Calculated properties

According to DD-RSH-CAM, Al in an interstitial position in rhombohedral antimony(III) telluride (R3̄m, rhombohedral) (remark: this charge state isn't settled) has a nearest-neighbour Al–Te distance, charge state +1 of 2.64 Å. According to r2SCAN+rVV10, Al in an interstitial position in tellurium-I has a nearest-neighbour Al–Te distance, charge state +3 of 2.60 Å, a nearest-neighbour Al–Te distance, charge state +1 of 2.58 Å and a nearest-neighbour Al–Te distance, charge state 0 of 2.58 Å. At the DFT-HSE06 level, Al on As's site in α-As2Te3 (C2/m) (on the 4i site with 6 Te neighbours at a mean 2.88 Å) shows a nearest-neighbour Al–Te distance, charge state 0 of 2.71 Å and a displacement of Al from the lattice site in charge state 0 of 0.07 Å. At the r2SCAN+rVV10 level, Al in an interstitial position in alpha-germanium monotelluride (R3m, rhombohedral) (remark: this charge state isn't settled) shows a nearest-neighbour Al–Te distance, charge state +3 of 2.68 Å and a nearest-neighbour Al–Ge distance, charge state +1 of 2.44 Å. According to DD-RSH-CAM, Al in an interstitial position in alpha-molybdenum ditelluride (remark: this charge state isn't settled) has a nearest-neighbour Al–Te distance, charge state +3 of 2.75 Å. At the DFT-HSE06 level, an Al substitutional on Zn in cubic ZnTe (zinc telluride) (F4̄3m, cubic) shows a nearest-neighbour Al–Te distance, charge state +1 of 2.63 Å, a displacement of Al from the lattice site in charge state +1 of 0.00 Å, a nearest-neighbour Al–Te distance, charge state -1 of 2.79 Å and a displacement of Al from the lattice site in charge state -1 of 1.98 Å.